Calculations on gaseous W(C2H4)(CO)4 (name: tetracarbonyl(ethylene)tungsten) with binary-encounter-Bethe (BEB) theory on Hartree-Fock orbitals with an ωB97M-V threshold (remark: not checked against measurements; Hartree-Fock's electronic state may differ from DFT's) yield a kiz (Maxwellian, Te = 2 eV) of 9.7e-16 m³/s, a kiz (Maxwellian, Te = 3 eV) of 5.5e-15 m³/s, a kiz (Maxwellian, Te = 5 eV) of 2.9e-14 m³/s and a kiz (Maxwellian, Te = 10 eV) of 1.4e-13 m³/s.

Calculations on the reaction Hf(OiPr)4 → Hf(OiPr)3* + OiPr* (Hf(OiPr)4 = tetraisopropoxohafnium) on amorphous WO3 with 4.1 OH per nm² (a model of tungsten's native oxide) (1.46 nm² cell, gas at 10 Pa) with transition-state theory on optB88-vdW//r2SCAN+rVV10 (remark: r2SCAN+rVV10 missed its lab check on sticking probabilities; one patch of a glass that a learned potential made; with estimated vibrations) yield a log10 of the forward rate constant from the adsorbed state (s⁻¹) at 250 °C of 5.0.

Calculations on gaseous Ga(C5Me5)Me2 (name: dimethyl(pentamethylcyclopentadienyl)gallium) with ωB97M-V//ωB97X-D3(BJ) yield a Ga 4p contribution to the orbital occupied by the extra electron in the rearranged anion of 50 %, a C 2p contribution to the orbital occupied by the extra electron in the rearranged anion of 17 %, a Ga 4s contribution to the orbital occupied by the extra electron in the rearranged anion of 16 %, a H 1s contribution to the orbital occupied by the extra electron in the rearranged anion of 7 %, a portion of the attached electron's MO in the rearranged anion not spanned by the occupied free-atom shells of 6 % and a r.m.s. radius of the captured electron's orbital in the anion after structural rearrangement of 2.4 angstrom.

Calculations on a silicon vacancy close to the Si(111)/SiO2 interface (0.9 Å into Si from interface 1, site bonded to 1 O and 3 Si) with TASK (remark: one site in one model; shallow levels aren't counted; probably a metastable form) yield a stable charge state at the Si CBM of -1 e.

With r2SCAN + transition-state theory with a kT/h prefactor, we obtain for a Ga dangling bond with two As and one O back-bond near the Al2O3/cation-terminated In0.5Ga0.5As(001) interface (0.5 Å into the In0.5Ga0.5As from interface 2, the lower cation-terminated (001) face of In0.5Ga0.5As against Al2O3, total charge +1, reaction: Ga-H + H on an anion → bare Ga + H2) (remark: one path at one site in one model; not checked against measurements) a lg(kf/s⁻¹), ZPE-corrected, at 125 °C of 4.1, a lg(kf/s⁻¹), ZPE-corrected, at 400 °C of 8.0, a base-10 logarithm of the reverse rate constant (s⁻¹) including zero-point energy at 125 °C of 9.0 and a base-10 logarithm of the reverse rate constant (s⁻¹) including zero-point energy at 400 °C of 10.8.

With r2SCAN+rVV10//rev-vdW-DF2, we obtain for HN(CH3)2 adsorbed on the N/Ti termination of TiN(100) (remark: the same calculation in rev-vdW-DF2 missed its lab check) an adsorbate binding energy (negative = attractive) of -1.15 eV and a formation energy (gas-phase references: CH4, NH3, H2) of 0.96 eV.

Calculations on Y-doped polar orthorhombic Hf0.5Zr0.5O2 (Pca2₁) with Y on 6.25% of cation sites and charge-compensating vacancies on 1.56% of O sites (Hf15Zr15Y2O63 SQS (one configuration), (111) film strained biaxially by -1%, collective polarization reversal, o-t-o path) with DFT (PBEsol) (remark: not checked against measurements) yield a ΔE(reversed − initial), same dopant site occupancy of 16.9 meV per formula unit and a half the switched polarization along c of 51.1 μC cm⁻².

With r2SCAN meta-GGA, we obtain for an O atom (bonded to 1 Ga and 2 Zn; 3.90 Å from the defect) at an O vacancy holding two H (charge +2; as one H on metal and a hydroxyl; the missing O was bonded to 4 In; nearest metals In at 2.3 Å, In at 2.3 Å, In at 2.3 Å, In at 2.6 Å and Ga at 3.6 Å) in underdense amorphous InGaZnO4 of density 5.53 g/cm³ (remark: such values missed their lab check; a learned potential made the glass) a ¹⁷O NMR quadrupolar coupling parameter C_Q of 5.38 MHz and an asymmetry parameter of the nuclear quadrupole interaction of 0.55.

With DFT-LDA, we obtain for polar orthorhombic (Pca21) Hf0.5Zr0.5O2 with N on 3.12% of the anion sites and compensating vacancies on 1.56% of the O sites (stress-free, one quasi-random Hf16Zr16O61N2 cell, uniform polarization reversal with oxygen crossing the cation planes, through Pbcm) (remark: the same calculation in r2SCAN+rVV10 missed its lab check; real films switch at far lower fields) a forward-switching intrinsic Ec, from the steepest gradient of the energy–polarization path of 19.8 MV/cm and an intrinsic coercive field from the maximum slope of the switching path, backward of 19.2 MV/cm.

Calculations on the N + Sc system (two neutral atoms in free space) (lowest state found, E(AB) − E(A) − E(B)) with scalar-relativistic LDA (remark: not checked against measurements) yield an interatomic potential energy U(r) at r = 0.1 Å of 10763.3 eV, an interatomic potential energy U(r) at r = 0.125 Å of 7549.0 eV, an interatomic potential energy U(r) at r = 0.15 Å of 5558.8 eV, an interatomic potential energy U(r) at r = 0.2 Å of 3264.7 eV, an interatomic potential energy U(r) at r = 0.25 Å of 2044.2 eV and an interatomic potential energy U(r) at r = 0.3 Å of 1349.6 eV.

Calculations on the etch step (*O)3SiF + H2S(g) → (*O)2SiF(SH) + *OH (H2S breaking the Si-O back bond) on SiO2(101) surface in the α-cristobalite phase with a silanol number of 4.9 OH/nm² (single silanols) (1.63 nm² surface cell) with transition-state theory on HSE06-D3(BJ)//r2SCAN+rVV10 (remark: r2SCAN+rVV10 missed its lab check on barriers) yield a log base 10 of the number of barrier crossings per second per open site from the gas at 25 °C and 1 Torr of -22.8, a log base 10 of the number of barrier crossings per second per open site from the gas at 250 °C and 1 Torr of -12.2, a log base 10 of the number of barrier crossings per second per open site from the gas at 600 °C and 1 Torr of -6.4, a base-10 logarithm of the first-order rate constant in s⁻¹ for reaction of the adsorbed reactant at 25 °C of -20.5, a base-10 logarithm of the first-order rate constant in s⁻¹ for reaction of the adsorbed reactant at 250 °C of -6.7 and a base-10 logarithm of the first-order rate constant in s⁻¹ for reaction of the adsorbed reactant at 600 °C of 0.6.

With RPBE//rev-vdW-DF2, we obtain for RuCp2 adsorbed on Ru(10-15) precovered with 1.8 (Cp) per nm² (surface cell area 1.69 nm²) (remark: the same calculation in rev-vdW-DF2 missed its lab check on clean surfaces) an adsorbate binding energy (negative = attractive) of 0.76 eV.

Calculations on Cu (Fm-3m) (in tension along [100], other stresses relaxed) with r2SCAN meta-GGA (remark: past the first instability in r2SCAN) yield a volume change at 35% tensile strain of 18.7 %, a volume change at 37.5% tensile strain of 20.5 %, a volume change at 40% tensile strain of 22.5 %, a volume change at 42.5% tensile strain of 24.2 % and a volume change at 45% tensile strain of 26.3 %.

With rev-vdW-DF2//r2SCAN+rVV10, we obtain for the ligand transfer F* + BCl3 → Cl* + BFCl2, which hands Cl to a top Zr atom (originally bonded to 5 F and 3 O) on fluorinated m-ZrO2(-111), F areal density 18.0 × 10¹⁴ cm⁻² (1.33 nm² surface cell) (remark: r2SCAN+rVV10 missed its lab check on barriers; a higher saddle may lie on the way; the starting site has a lower form; the surface is metastable, as it has a lower form) a barrier height measured from the adsorbed state of 0.54 eV, a transition-state energy vs. reactants at infinite separation of 0.21 eV and a reverse barrier from an intermediate of 0.10 eV.

With RPBE, we obtain for the a fault with a vector of about [0.45 -0.41 0.5], which began as the Al-rich antiphase boundary on (2 1 0) with displacement vector 1/2[1 -1 1] in CsCl-type RuAl (remark: not checked against measurements; it slid to another displacement vector as it relaxed) an areal energy of the APB, μ_Al equal to the energy per atom of elemental Al of -0.196 J/m².

With PBE0-D3(BJ)/SMD//B3LYP-D4, we obtain for Si–N bond cleavage in Si(NH2)2F-NHSiH3 (silicon nitride cluster model) via acid hydrolysis with aqueous H3O⁺ (no further explicit waters, etchant at 1 mol/L, an alternative to the lowest path found, associative path) (remark: this method missed its lab check; with so few waters the separated reactants lie too high, so the etchant seems too reactive; ωB97M-V's Si-N barriers are far below those from measured etch rates) a ΔG‡ at 25 °C (maximum rise in G from the reactants or any prior minimum) of 132.8 kJ/mol.

Calculations on the reaction AlH(acac)* → AlH* + acac* on Al-terminated θ-CuAl2(001) (acac: acetylacetonate) with r2SCAN+rVV10//rev-vdW-DF2 (remark: this method puts whole depositions too far uphill; the surface itself rearranges) yield a reaction energy at infinite separation of the adsorbed species of 0.28 eV.

With ωB97M-V//ωB97X-D3(BJ), we obtain for the gas-phase DI channel e⁻ + ReO3H → 2e⁻ + ReO3⁺ + H (remark: not checked against measurements) a thermodynamic threshold (T = 0 K) of 14.19 eV.

Calculations on N2H4(ads) on Cl-precovered Rh(111) with an Cl areal density of 6.0 × 10^14 cm⁻² (surface cell area 1.01 nm²) with r2SCAN+rVV10//rev-vdW-DF2 (remark: the same calculation in rev-vdW-DF2 missed its lab check on clean surfaces; the slab's lower magnetic state isn't used) yield an adsorbate binding energy (negative = attractive) of -2.03 eV and a change in E_ads with respect to the pristine surface (positive = less strongly bound) of -0.26 eV.

With RPBE, we obtain for Cl at the Rh(111)/TaN(0001) coincidence interface with N-terminated WC-type TaN (one solute atom per 1.00 nm², with TaN strained 1.5% and 1.5% to fit a 16:13 surface-cell match at 13.9° rotation) (remark: the same calculation in r2SCAN missed its lab check; an idealized interface, with no sites tried inside the TaN; the fracture surfaces are metastable) an effect of solute on work of separation, per solute atom, Rice-Wang (positive = cohesion-enhancing, negative = embrittling), TaN-side fracture surface carrying the solute of -4.79 eV.

Calculations on RhZn (Pm-3m) with RPBE + Boltzmann transport (remark: the same calculation in r2SCAN missed its lab check) yield a λ_mfp at 295 K, from ρλ/ρe-ph of 13.5 nm and a λe (current-weighted, T = 295 K) of 15.2 nm.

With RPBE at r2SCAN's lattice, we obtain for C on Si's site next to Ti on Si's site in β-Si3N4 (P63/m) (charge 0, Cs symmetry, local vibrational mode: the highest of 2, in a phonon gap) (remark: its lab check passed, but had no case like this; may lie within the host's longitudinal optical band) a harmonic frequency ω of 749 1/cm.

With harmonic transition-state theory on rev-vdW-DF2, we obtain for SiH2I2(ads) → SiH2I(ads) + I(ads) on CoSi2(111) (Si termination, Si precoverage 16.1 nm⁻²) (surface cell area 1.12 nm²) (remark: this method missed its lab check on clean surfaces' barriers) a log10 k_fwd (s⁻¹) at 200 °C of 8.2, a log10 k_fwd (s⁻¹) at 300 °C of 8.9, a log10 k_fwd (s⁻¹) at 400 °C of 9.4, a log10 of the reverse reaction rate per site in s⁻¹ at unit coverages and 300 °C of -0.6 and a log10 of the reactive sticking coefficient at 300 °C of -3.7.

Calculations on an In atom (bonded to 6 O; 3.80 Å from the defect) at an O vacancy (charge +2; the missing O was bonded to 1 In and 2 Zn; nearest metals In at 2.4 Å, Zn at 2.4 Å, Zn at 2.7 Å, In at 3.6 Å and In at 3.7 Å) in a-In-Zn-O (cation ratio In:Zn = 5:1) with r2SCAN meta-GGA (remark: such values missed their lab check, which had only other elements; a learned potential made the glass) yield a ¹¹⁵In quadrupole coupling C_Q (eQV_zz/h) of -306 MHz and an asymmetry parameter of the nuclear quadrupole interaction of 0.36.

With r2SCAN with HSE06 band edges, we obtain for an As-on-Si substitution (As_Si) in β-molybdenum disilicide (dopant-favourable growth limit, (Δμ_As, Δμ_Si) = (-0.02, -0.28) eV with respect to the elements) (remark: an unsure finite-size correction; not checked against measurements) a defect formation energy at the valence band maximum (q = +1) of 1.10 eV and a formation energy with the Fermi level at midgap of 1.36 eV.

Calculations on an O vacancy with added 2 F near the interface of orthorhombic Hf0.5Zr0.5O2(100) on amorphous SiO2 (0.3 Å into the orthorhombic Hf0.5Zr0.5O2 from interface 1) with HSE06 hybrid DFT (remark: one site in one model; shallow levels aren't counted; the defect moves or rebonds away from this site) yield an equilibrium defect charge state for EF at the orthorhombic Hf0.5Zr0.5O2 VBM of 2 e and a preferred charge state with EF at the bottom of the conduction band of orthorhombic Hf0.5Zr0.5O2 of 0.00 e.

Calculations on the reaction HCOOH* → HCOO* + H* on Mo(110) precovered with 5.3 Cl per nm² (1.12 nm² cell) with r2SCAN+rVV10//rev-vdW-DF2 (remark: the same calculation in rev-vdW-DF2 missed its lab check on clean surfaces' barriers; the barrier may be too high, as the path starts above the reactants' lowest state; the layer rearranges into a higher form than its reference, and a lower one may exist; any barrier to entering the layer is left out) yield a transition-state energy relative to the gas-phase reactant of -0.53 eV.

With r2SCAN+rVV10, we obtain for one Ne atom in Si2N2O glass (guest in the most stable position of one cell, its centre 2.56 Å from the nearest atom of the empty glass, nearest guest–host pair Ne–O at 2.62 Å) (remark: not checked against measurements; a learned potential made the glass) an energy of solution from the gas phase (negative if energetically favourable) of -0.05 eV and a zero-point energy correction to the solution energy of 0.02 eV.

With binary-encounter-Bethe (BEB) theory on Hartree-Fock orbitals with an ωB97M-V threshold, we obtain for gaseous InF (name: indium monofluoride) (remark: not checked against measurements) a σ_ion (total, electron impact, 12 eV) of 0.298 Å², a σ_ion (total, electron impact, 15 eV) of 0.748 Å², a σ_ion (total, electron impact, 20 eV) of 1.68 Å², a σ_ion (total, electron impact, 30 eV) of 2.93 Å², a σ_ion (total, electron impact, 50 eV) of 4.29 Å² and a σ_ion (total, electron impact, 70 eV) of 4.76 Å².

With HSE06 (relaxed in HSE06), we obtain for an O vacancy in amorphous In-Ga-Zn oxide (In:Ga:Zn = 3:2:1) (mean over sites) (remark: a learned potential made the glass; not checked against measurements; the RPA puts such levels lower in energy; some of its traps are shallow in r2SCAN, and may ionise in a larger cell) a (+2/0) CTL below the CBM of -0.22 eV, a depth of the ε(+2/0) transition level below the CBM, after any downhill hop at each charge of -0.42 eV and a +2/0 charge transition level below the conduction-band edge, without any site change between charge states of -0.08 eV.

With rev-vdW-DF2, we obtain for BN(C(CH3)(NCH3))(CH3) adsorbed on Ir(111) a minimum adsorbate–surface B–Ir distance of 2.06 angstrom, a minimum adsorbate–surface N–Ir distance of 2.10 angstrom, an intramolecular B–N bond length of the adsorbed species of 1.46 angstrom, a maximum N–C bond distance in the adsorbate of 1.46 angstrom and a length of the C–C bond in the adsorbed state of 1.50 angstrom.

With r2SCAN-D4//ωB97X-D3(BJ), we obtain for the gas-phase dissociative ionization e⁻ + TeO2(OH)2 → TeO(OH)2⁺ + O + 2 e⁻ (remark: not checked against measurements) a thermodynamic threshold (T = 0 K) of 12.15 eV.